{"compound": "lanthanum yttrium gallium oxide La2YGaO6", "space_group": "R-3", "method": "r2SCAN", "calculated smallest direct band-gap energy Eg,dir [eV]": 4.85}